Simulation summary

formula, space group, system, functional, isomer shift against Ir metal (Ir) [mm/s]
Nb12IrAl3, Pmmm, Ir-193 Moessbauer spectrometry, DFT (r2SCAN), 1.76
LiBi2IrO6, P21/c, Ir-193 Moessbauer spectrometry, DFT (r2SCAN), -0.13
CaIr2In3, Cmcm, 193Ir Mössbauer spectrum, DFT (r2SCAN), -0.57
WIr2Zn, P4/mmm, Ir-193 Moessbauer spectrometry, DFT (r2SCAN), 0.30